Computed values

Calculations on an O vacancy with added S near the interface of amorphous SiO2 on amorphous InGaZnO4 (model 2) (0.5 Å into the amorphous InGaZnO4 from interface 2) with r2SCAN meta-GGA (remark: one site in one model; the defect moves or rebonds away from this site; a lower structure may be missing; not checked against measurements) yield a passivation reaction energy (negative if exothermic) exchanging atoms with orthorhombic S8 (Fermi level at mid-gap of amorphous InGaZnO4) of 1.36 eV and a H2S passivation energy with H2 as by-product, negative when exothermic, Fermi level mid-gap in amorphous InGaZnO4 of 1.64 eV.